DFT results

With r²SCAN, we obtain for AuAsO4 (space group C2/c) an enthalpy of formation of -0.81 eV atom⁻¹.
Calculations on Sr2ZnP2 (space group I4/mmm) with r²SCAN yield an enthalpy of formation of -1.04 eV atom⁻¹.
With r²SCAN, we obtain for CaMnFeGe2 (space group P4/nmm) an enthalpy of formation of -0.40 eV atom⁻¹.
With r²SCAN+rVV10, we obtain for BiInS3 (space group P21/m) an enthalpy of formation of -0.55 eV atom⁻¹.
With r²SCAN+U+rVV10, we obtain for SrCuZn(PO4)2 (space group P-1) an enthalpy of formation of -2.42 eV atom⁻¹.
Calculations on CaH2 (space group P42/mnm) (without spin polarization) with r²SCAN yield an enthalpy of formation of -0.55 eV atom⁻¹. Experimentally, CaH2 (Pnma) has a formation enthalpy of -195 kJ/mol (single crystal, 298 K).
With r²SCAN+U+rVV10, we obtain for Sr2Ag2O5 (space group Pna21) an enthalpy of formation of -1.57 eV atom⁻¹.
With r²SCAN, we obtain for CdCr2Te4 (space group Fd-3m) an enthalpy of formation of -0.49 eV atom⁻¹.